Simulation summary

* AlTi2C (Cmmm): PBEsol+DMFT calculated electronic band gap 0.00 eV; vs expt.: AlTi2C (MAX phase): band gap = 0 eV (metallic, no gap)
* tetragonal CdPbF4 (No. 123): SevenNet-0 (machine-learned potential) (remark: without LO-TO splitting) highest Γ-point phonon frequency 353 cm-1